Calculated properties

AuPd3Te6 [R3, #146] / r2SCAN+rVV10 / imaginary dielectric function ε2 (interband only) at 0.5 eV 101 / imaginary dielectric function ε2 (interband only) at 0.75 eV 64 / imaginary dielectric function ε2 (interband only) at 1 eV 38 / imaginary dielectric function ε2 (interband only) at 1.25 eV 28 / imaginary dielectric function ε2 (interband only) at 1.5 eV 23 / imaginary dielectric function ε2 (interband only) at 2 eV 21